1. trigonal Mn2PdTe6 in P-31m: r2SCAN + SOC orbital moments (spins along c, Pd) -0.006 μB, orbital moments (spins along c, Te) 0.026 μB, orbital moments (spins along [1 −1 0], Pd) -0.010 μB, orbital moments (spins along [1 −1 0], Te) 0.020 μB